Computed values

Q: What does DD-RSH-CAM give for K replacing Ba (KBa) in Ba3Sr4O7 [#71] (Wyckoff 4i, at 0 0 0.15 in direct coordinates) (remark: further charges may be stable)?
A: The (+1/0) level relative to the valence band maximum is 1.12 eV, the (+1/0) level's depth below the conduction band minimum is 4.19 eV, the (0/-1) level relative to the valence band maximum is 1.44 eV and the (0/-1) level's depth below the conduction band minimum is 3.87 eV.

Q: What does r2SCAN meta-GGA give for C on N's site next to Mg on Al's site in wurtzite AlN [P63mc]?
A: The (0/-1) level relative to the valence band maximum is 0.80 eV and the (-1/-2) level relative to the valence band maximum is 2.58 eV.